Calculations on NaLi2Lu3Rh3Sb3 (Imm2) with DFT-r2SCAN yield a mean distance from Na to its 8 nearest neighbours of 2.888 Å.

With DFT-PBEsol, we obtain for K2NaAu3C6 (C2/m) a mean distance from Na to its 8 nearest neighbours of 2.859 Å and a mean distance from K to its 8 nearest neighbours of 3.002 Å.